## rhombohedral VCoNiSi3 (R3m, No. 160), +2.25% strain along [1-100], no Poisson relaxation
LDA (VWN) results
computed Eg: 0.00 eV

## monoclinic SnPt4Te10 (C2/m, No. 12), at 3 gigapascals
HSE06+D3(BJ) results
electronic DOS in a window of about ±0.4 eV centered on the Fermi energy: 0.279 states/eV per atom

## orthorhombic Mo2VReTe8 (Imm2, No. 44), +2% (010) biaxial strain, out-of-plane dimension fixed
r2SCAN+rVV10 results
remark: doubtful: the gap is so narrow that the bands may be inverted
harmonic mean of the directional hole effective masses: 1.425 m₀

## Hf2Co3Si (P63/mmc)
HSE results
bulk modulus: 205 GPa